Simulation summary

According to HSE06 on r2SCAN geometries, an H atom (of a hydroxyl; nearest O at 0.981 and 1.80 Å; its O has In at 2.08 Å (which has 6 O), In at 2.16 Å (5 O)) at interstitial H (charge -1; as a hydroxyl; nearest metals Ga at 2.4 Å, Ga at 2.4 Å, In at 2.6 Å, In at 2.7 Å and In at 2.9 Å) in amorphous InGaZnO4 (cooled at 3 K/ps) (remark: such values missed their lab check, which had only other elements; a learned potential made the glass; metals trap two of the electrons, and in HSE06 such forms are almost never as stable as charge +1) has a ²H quadrupole coupling constant C_Q of 0.238 MHz and a ηQ of 0.08.